YInAl6N8 [Pm], neutral Al vacancy (site 2 of 6), 32-atom cell / PBEsol+SOC / M_tot per cell: 1.001 μB / largest on-site spin moment: 0.423 μB / maximum on-site orbital magnetic moment (absolute value): 0.002 μB
Al₃Ga₂P₂Sb₃ [R3m], neutral P monovacancy (V(P)) (site 2 of 2), 40 atoms/cell / r2SCAN meta-GGA (remark: doubtful: the moment doesn't fit the electron count, so bands are partly filled on this k-mesh) / M_tot per cell: 0.681 μB / largest on-site spin moment: 0.093 μB
SnGeSi₂O₈ [P2/m], neutral Ge monovacancy (V(Ge)), 48 atoms/cell / r2SCAN meta-GGA / M_tot per cell: 4 μB / largest on-site spin moment: 0.702 μB
RhKO₂ [R-3m], Pt at the Rh position (Pt(Rh)), 1/7 substitution / DFT (PBEsol) / M_tot per cell: 0.999 μB / largest on-site spin moment: 0.441 μB
silver aluminum disulfide (AgAlS₂) [P3m1], Bi at the S position (Bi(S)) (4-fold site), Bi doping level: 12.5% / HSE06 hybrid DFT (remark: doubtful) / M_tot per cell: 0.000 μB / largest on-site spin moment: 0.000 μB
CdCaBaSb₂ [Cmc2₁], neutral antisite Sb on the Cd sublattice (Sb(Cd)), 30 atoms/cell / r2SCAN meta-GGA / M_tot per cell: 1 μB / largest on-site spin moment: 0.203 μB
NaGeBiTe₃ [P3m1], neutral Bi monovacancy (V(Bi)), 24 atoms/cell / r2SCAN meta-GGA (remark: doubtful: the moment doesn't fit the electron count, so bands are partly filled on this k-mesh) / M_tot per cell: 0.565 μB / largest on-site spin moment: 0.122 μB
SnVO₂ [R-3m], In at the Sn position (In(Sn)), 1/7 substitution / DFT (PBEsol) (remark: doubtful) / M_tot per cell: 12.76 μB
monoclinic gallium sesquisulfide, Li at the Ga position (Li(Ga)) (site 1 of 2), 1/24 substitution / r2SCAN meta-GGA (remark: doubtful: the moment doesn't fit the electron count, so bands are partly filled on this k-mesh) / M_tot per cell: 1 μB / largest on-site spin moment: 0.443 μB
AlPtTa [F-43m], neutral antisite Al on the Pt sublattice (Al(Pt)), 24 atoms/cell / optB86b-vdW / M_tot per cell: 1 μB / largest on-site spin moment: 0.150 μB
Eu2OI2 [Ibam], F substituting for O, 1 in 6 / SOGGA (remark: doubtful) / M_tot per cell: 84.67 μB / largest on-site spin moment: 6.673 μB
In₄NP₃ [Pmm2], neutral N monovacancy (V(N)), 32 atoms/cell / r2SCAN+D3(BJ) (remark: doubtful: the moment doesn't fit the electron count, so bands are partly filled on this k-mesh) / M_tot per cell: 0.852 μB / largest on-site spin moment: 0.047 μB
TiGe3O8 [Pmmm], Sb substituting for Ge (site 2 of 3), 1 in 9 / DFT (PBEsol) (remark: doubtful) / M_tot per cell: 0.033 μB / largest on-site spin moment: 0.009 μB
nickel sulphate (NiSO₄) [Cmcm], neutral S self-interstitial (Sᵢ), 48 atoms/cell / TASK (remark: not the ground state) / M_tot per cell: 15.99 μB / largest on-site spin moment: 1.762 μB
In2Al5P2As5 [Cm], neutral As vacancy (site 4 of 5), 42-atom cell / DFT-LDA (remark: doubtful) / M_tot per cell: 0.494 μB / largest on-site spin moment: 0.031 μB
BaIrAlO6 [P312], neutral Ba interstitial, 54-atom cell / r2SCAN+D3(BJ) / M_tot per cell: 13.91 μB / largest on-site spin moment: 0.996 μB
AlBaBO₃F₂ [P-62c], Hg at the Al position (Hg(Al)), 1/6 substitution / r2SCAN meta-GGA / M_tot per cell: 1 μB / largest on-site spin moment: 0.152 μB
CdZn7S8 [Pm], P substituting for S (site 6 of 8), 1 in 16 / r2SCAN meta-GGA (remark: doubtful) / M_tot per cell: 0.333 μB / largest on-site spin moment: 0.115 μB
Cu2CoGeS4 [I-42m], Cd substituting for Cu, 1 in 8 / r2SCAN meta-GGA (remark: not the ground state) / M_tot per cell: 11 μB / largest on-site spin moment: 2.218 μB
TlAgNa₂F₆ [R3], neutral Na monovacancy (V(Na)) (site 2 of 2), 30 atoms/cell / DFT (PBEsol) / M_tot per cell: 1 μB / largest on-site spin moment: 0.403 μB
MnMg₃N₃ [Cmcm], neutral Mg monovacancy (V(Mg)) (5-fold site), 28 atoms/cell / r2SCAN+rVV10 / M_tot per cell: 2 μB / largest on-site spin moment: 1.780 μB
Tl₉GdTe₆ [I4/m], Cd at the Tl position (Cd(Tl)) (9-fold site), 1/18 substitution / HSE06 hybrid DFT (remark: doubtful) / M_tot per cell: 14 μB / largest on-site spin moment: 7.083 μB
cristobalite-type germanium oxide [P4₁2₁2], P at the O position (P(O)), 1/16 substitution / r2SCAN+rVV10 / M_tot per cell: 1 μB / largest on-site spin moment: 0.474 μB
vacancy-ordered double perovskite potassium hexachlorotitanate, neutral Cl monovacancy (V(Cl)), 36 atoms/cell / r2SCAN meta-GGA / M_tot per cell: 1 μB / largest on-site spin moment: 0.404 μB
3R-copper(I) aluminate, Pb at the Cu position (Pb(Cu)), Pb doping level: 11.1% / r2SCAN+rVV10 (remark: doubtful: the moment doesn't fit the electron count, so bands are partly filled on this k-mesh) / M_tot per cell: 0.782 μB / largest on-site spin moment: 0.060 μB
ScLa₃O₆ [R-3], neutral Sc monovacancy (V(Sc)) (site 1 of 2), 40 atoms/cell / SOGGA / M_tot per cell: 3 μB / largest on-site spin moment: 0.174 μB
1T-hafnium disulphide, Si at the S position (Si(S)), 1/18 substitution / r2SCAN+D3(BJ)+SOC (remark: doubtful: the moment doesn't fit the electron count, so bands are partly filled on this k-mesh) / M_tot per cell: 1.735 μB / largest on-site spin moment: 0.351 μB / maximum on-site orbital magnetic moment (absolute value): 0.010 μB
GaCrInF₆ [C2], neutral H in an interstitial position (Hᵢ), 27 atoms/cell / DFT (PBEsol) / M_tot per cell: 11 μB / largest on-site spin moment: 3.159 μB
MnRaTeO₆ [P312], neutral Mn self-interstitial (Mnᵢ), 27 atoms/cell / r2SCAN meta-GGA / M_tot per cell: 16 μB / largest on-site spin moment: 4.283 μB
Bi₂ScSbSe₆, As at the Se position (As(Se)) (site 2 of 6) in a sheet, 1/24 substitution / DFT-LDA (remark: doubtful) / M_tot per cell: 0.067 μB / largest on-site spin moment: 0.004 μB
B20 ruthenium monosilicide, Ni at the Si position (Ni(Si)), 1/16 substitution / r2SCAN meta-GGA (remark: doubtful: the moment doesn't fit the electron count, so bands are partly filled on this k-mesh) / M_tot per cell: 1.04 μB / largest on-site spin moment: 0.658 μB
β-silver aluminum oxide, Ni at the Al position (Ni(Al)), 1/8 substitution / DFT-LDA / M_tot per cell: 2.999 μB / largest on-site spin moment: 1.775 μB